r2SCAN+D3(BJ) predicts that Cs₂GeCl₅I (I4mm, tetragonal) (remark: without LO-TO splitting) has a highest phonon wavenumber at q = 0 (without LO–TO splitting) of 299 cm⁻¹.
WC predicts that CdZn₄SSe₄ (I-4m2, tetragonal) (remark: without LO-TO splitting) has a highest phonon wavenumber at q = 0 (without LO–TO splitting) of 305 cm⁻¹.